Within r²SCAN, hexagonal Y3IrGa3Sn2 in P-62m, No. 189 is found to have an electric field gradient V_zz at Ir of 4.80 ×10²¹ V/m², an iridium electric field gradient (EFG) asymmetry parameter of 0.00, a magnitude of C_Q(Ir) of 94.7 MHz and an Ir NQR frequency ν_NQR (highest line) of 47.4 MHz.